Task: estimate the LAK with a full core hole on r2SCAN geometries result for a random O atom in amorphous In-Ga oxide (In:Ga = 1:5) (defect-free) (remark: such values missed their lab check; a learned potential made the glass).
Answer: mean O K-edge absorption onset over 64 sites (cross-section threshold 0.25 Mb, 1 eV broadening, calibrated to the measured ZnO peak) 532.55 eV, min E$_{onset}$ of the O K edge (64 sites, σ$_{abs}$ = 0.25 Mb, broadening 1 eV, aligned to exp. ZnO peak) 530.79 eV, highest O K-edge XAS onset energy among 64 sites (at a cross section of 0.25 Mb, broadened by 1 eV, aligned to the experimental ZnO peak) 533.19 eV, 1σ width of the distribution of O K-edge absorption onset energies over 64 sites 0.49 eV, onset energy E$_{onset}$ of the O K absorption edge at 0.25 Mb (average of the 37 sites with a first coordination shell of 3 Ga, 1 eV broadening, calibrated against the measured ZnO peak) 532.74 eV and average O K-edge NEXAFS onset energy (21 sites each bonded to 1 In and 2 Ga, 0.25 Mb cross-section criterion, 1 eV broadening, aligned using the experimental ZnO peak) 532.33 eV

Q: What does LAK with a full core hole on r2SCAN geometries give for an O atom (neighbours Ga at 1.82 Å (which has 4 O), Ga at 1.88 Å (4 O), In at 2.12 Å (5 O)) in a-InGaO (In:Ga = 1:2) (pristine structure from quench run 1, 1 eV line broadening, absolute energy scale set by the measured peak of ZnO) (remark: such values missed their lab check; a learned potential made the glass)?
A: The X-ray absorption onset E$_{onset}$ at the O K edge (0.25 Mb criterion) is 532.75 eV, the center of gravity of the O K-edge absorption from 528 to 548 eV is 538.76 eV, the O K-edge NEXAFS peak position (1st of 3) is 534.1 eV, the O K-edge NEXAFS peak energy (2nd peak out of 3) is 536.3 eV and the oxygen K-edge NEXAFS peak position (3rd peak out of 3) is 537.7 eV.

Task: estimate the r2SCAN with half a core hole result for an O atom (neighbours Ga at 1.89 Å (which has 4 O), Ga at 1.93 Å (4 O), Ga at 1.93 Å (4 O)) in In-Ga-Zn oxide (amorphous, 1:4:1 metal atomic ratio) (pristine structure from quench run 1, 1 eV line broadening, absolute energy scale set by the measured peak of ZnO) (remark: such values missed their lab check; a learned potential made the glass).
Answer: X-ray absorption onset E$_{onset}$ at the O K edge (0.25 Mb criterion) 533.03 eV, center of gravity of the O K-edge absorption from 528 to 548 eV 538.81 eV, O K-edge NEXAFS peak position (1st of 2) 536.2 eV and O K-edge NEXAFS peak energy (2nd peak out of 2) 537.8 eV

Q: What does r2SCAN with a full core hole give for an O atom (neighbours In at 2.08 Å (which has 5 O), In at 2.12 Å (5 O), In at 2.15 Å (6 O); 3.88 Å from the defect) at an O vacancy (charge 0; the missing O was bonded to 3 In; nearest metals In at 1.6 Å, In at 1.7 Å, In at 2.0 Å and In at 3.8 Å) in a-InZnO (In:Zn = 5:1) (1 eV smearing, energy calibration from the experimental ZnO peak position) (remark: such values missed their lab check; a learned potential made the glass)?
A: The X-ray absorption onset E$_{onset}$ at the O K edge (0.25 Mb criterion) is 531.13 eV, the center of gravity of the O K-edge absorption from 528 to 548 eV is 538.56 eV, the O K-edge NEXAFS peak position (1st of 4) is 532.6 eV, the O K-edge NEXAFS peak energy (2nd peak out of 4) is 535.1 eV, the oxygen K-edge NEXAFS peak position (3rd peak out of 4) is 537.0 eV and the location of the 4th of 4 maxima in the O K-edge absorption cross-section is 544.0 eV.

Task: estimate the r2SCAN with half a core hole result for an O atom (neighbours Zn at 2.16 Å (which has 4 O), In at 2.26 Å (6 O), In at 2.32 Å (6 O), In at 2.32 Å (6 O)) in a-InZnO (In:Zn = 2:1) (pristine structure from quench run 6, 1 eV line broadening, absolute energy scale set by the measured peak of ZnO) (remark: such values missed their lab check; a learned potential made the glass).
Answer: X-ray absorption onset E$_{onset}$ at the O K edge (0.25 Mb criterion) 530.89 eV, center of gravity of the O K-edge absorption from 528 to 548 eV 537.81 eV, O K-edge NEXAFS peak position (1st of 3) 533.3 eV, O K-edge NEXAFS peak energy (2nd peak out of 3) 537.1 eV and oxygen K-edge NEXAFS peak position (3rd peak out of 3) 545.1 eV

Task: estimate the r2SCAN with half a core hole result for an O atom (neighbours Ga at 1.87 Å (which has 4 O), Ga at 1.95 Å (5 O), Zn at 1.96 Å (4 O)) in In-Ga-Zn oxide (amorphous, 1:3:2 metal atomic ratio) (pristine structure from quench run 6, 1 eV line broadening, absolute energy scale set by the measured peak of ZnO) (remark: such values missed their lab check; a learned potential made the glass).
Answer: X-ray absorption onset E$_{onset}$ at the O K edge (0.25 Mb criterion) 532.44 eV, center of gravity of the O K-edge absorption from 528 to 548 eV 538.76 eV, O K-edge NEXAFS peak position (1st of 3) 535.0 eV, O K-edge NEXAFS peak energy (2nd peak out of 3) 537.1 eV and oxygen K-edge NEXAFS peak position (3rd peak out of 3) 539.5 eV

Task: estimate the r2SCAN with half a core hole result for an O atom (neighbours In at 2.11 Å (which has 6 O), In at 2.16 Å (6 O), In at 2.21 Å (6 O), Zn at 2.22 Å (5 O)) in amorphous In-Ga-Zn oxide (In:Ga:Zn = 3:2:1) (defect-free, quenched sample 6, 1 eV broadening, energy scale calibrated to ZnO's measured peak) (remark: such values missed their lab check; a learned potential made the glass).
Answer: X-ray absorption onset E$_{onset}$ at the O K edge (0.25 Mb criterion) 531.33 eV, center of gravity of the O K-edge absorption from 528 to 548 eV 538.41 eV, O K-edge NEXAFS peak position (1st of 4) 533.0 eV, O K-edge NEXAFS peak energy (2nd peak out of 4) 536.2 eV, oxygen K-edge NEXAFS peak position (3rd peak out of 4) 537.8 eV and location of the 4th of 4 maxima in the O K-edge absorption cross-section 540.4 eV

Task: estimate the r2SCAN with half a core hole result for an O atom (neighbours Zn at 1.88 Å (which has 3 O), Zn at 1.90 Å (4 O), Zn at 1.92 Å (4 O); 3.35 Å from the defect) at an O vacancy (charge 0; the missing O was bonded to 4 Zn; nearest metals Zn at 1.6 Å, Zn at 1.7 Å, Zn at 1.8 Å, Zn at 2.0 Å and Zn at 3.4 Å) in a-InZnO (In:Zn = 1:5) (1 eV smearing, energy calibration from the experimental ZnO peak position) (remark: such values missed their lab check; a learned potential made the glass).
Answer: X-ray absorption onset E$_{onset}$ at the O K edge (0.25 Mb criterion) 530.87 eV, center of gravity of the O K-edge absorption from 528 to 548 eV 538.75 eV, O K-edge NEXAFS peak position (1st of 4) 534.8 eV, O K-edge NEXAFS peak energy (2nd peak out of 4) 539.1 eV, oxygen K-edge NEXAFS peak position (3rd peak out of 4) 543.5 eV and location of the 4th of 4 maxima in the O K-edge absorption cross-section 545.5 eV